1. HfPdSi (space group F-43m): PBEsol bulk modulus 160 GPa
2. W3Ni (space group Pm-3m): r2SCAN energy of formation 0.23 eV per atom